Calculated properties

## hcp Ru
r2SCAN meta-GGA results
density ρ: 12.44 g/cm^3
cohesive energy (E_coh): 6.30 eV/atom
density of states at the Fermi level: 0.773 per eV per atom
experiment: density 12.37 g/cm³ (hcp), cohesive energy 6.615 eV per atom (hcp, 0 K)

## defect chalcopyrite ZnIn₂Se₄
r2SCAN meta-GGA results
density ρ: 5.28 g/cm^3
E_compound − E_competing phases: -20 meV atom⁻¹
cohesive energy (E_coh): 3.10 eV/atom
experiment: density 5.44 g/cm³ (defect chalcopyrite)

## zincblende BeS (F-43m)
r2SCAN+rVV10 results
density ρ: 2.38 g/cm^3
E_compound − E_competing phases: -1237 meV atom⁻¹
cohesive energy (E_coh): 4.72 eV/atom
experiment: density 2.36 g/cm³ (ZnS type), cohesive energy 199.7 kcal/mol

## AgSbTe (C2/m)
r2SCAN+rVV10 results
density ρ: 7.07 g/cm^3
E_compound − E_competing phases: 50 meV atom⁻¹
cohesive energy (E_coh): 2.83 eV/atom
density of states at the Fermi level: 0.22 per eV per atom